Q: What does r2SCAN+rVV10 give for CuC$_3$NH$_4$I (space group P$\bar{1}$)?
A: The vacuum level offset ΔE$_{vac}$ between the two sides of an isolated layer is 0.00 eV.

Q: What does r2SCAN+rVV10 give for NbS2IBr (space group P-1)?
A: The vacuum level offset ΔE$_{vac}$ between the two sides of an isolated layer is 0.00 eV and the monolayer electron affinity is 4.02 eV.

Task: estimate the r2SCAN+rVV10 result for CsRbO (space group R3m).
Answer: vacuum level offset ΔE$_{vac}$ between the two sides of an isolated layer 0.38 eV

Q: What does r2SCAN+rVV10 give for Si$_2$O$_3$ClF (space group Pmn2$_1$)?
A: The vacuum level offset ΔE$_{vac}$ between the two sides of an isolated layer is 0.00 eV.

Task: estimate the r2SCAN+D4 result for germanium diiodide (space group R$\bar{3}$m).
Answer: vacuum level offset ΔE$_{vac}$ between the two sides of an isolated layer 0.00 eV

Q: What does r2SCAN+D4 give for YH$_2$Cl (space group R$\bar{3}$m)?
A: The vacuum level offset ΔE$_{vac}$ between the two sides of an isolated layer is 0.00 eV.

Q: What does r2SCAN+D4 give for GeS2 (space group P42/nmc)?
A: The vacuum level offset ΔE$_{vac}$ between the two sides of an isolated layer is 0.00 eV.

Q: What does r2SCAN+D4 give for ScTeBr (space group Pmmn)?
A: The vacuum level offset ΔE$_{vac}$ between the two sides of an isolated layer is 0.00 eV and the monolayer electron affinity is 4.46 eV.

Q: What does r2SCAN+rVV10 give for RhTeCl (space group C2/m)?
A: The vacuum level offset ΔE$_{vac}$ between the two sides of an isolated layer is 0.00 eV.